compound; symmetry; system; method; remark; result
Sr2ZnTeO6; C2/m; -; DFT-PBE; doubtful; hole effective mass (harmonic mean over directions) 1.865 m_0
cadmium zinc sulfide CdZn5S6; #160; +1% uniaxial strain along [0001]; DFT-PBEsol; -; "hole effective mass (harmonic mean over directions) 0.544 m_0; strain energy per atom 0.636 meV/atom; uniaxial stress (tension positive) 1.144 GPa"
Lu2Si2O7 (lutetium pyrosilicate); #12; on the lattice of Sc2Si2O7; rev-vdW-DF2; doubtful; hole effective mass (harmonic mean over directions) 1.803 m_0
ZnGeN2; P21/c; +1% uniaxial strain along [100]; DFT-PBE; -; "hole effective mass (harmonic mean over directions) 0.576 m_0; strain energy per atom 0.644 meV/atom; uniaxial stress (tension positive) 1.779 GPa"
Al5PAs4; Cm; -; DFT-r2SCAN; -; hole effective mass (harmonic mean over directions) 0.287 m_0
β-Mg2P2O7; C2/m; -1.6% biaxial strain in the (001) plane; PBE+D3(BJ); doubtful; hole effective mass (harmonic mean over directions) 2.233 m_0
LiInO2; R-3m; -; DFT-PBEsol; doubtful; hole effective mass (harmonic mean over directions) 1.774 m_0
HfZr4O10; I4/m; -1.5% biaxial strain in the (001) plane; DFT-PBEsol; -; "hole effective mass (harmonic mean over directions) 0.697 m_0; strain energy per atom 10.18 meV/atom; ⟨σ∥⟩ (tension positive) -9.859 GPa"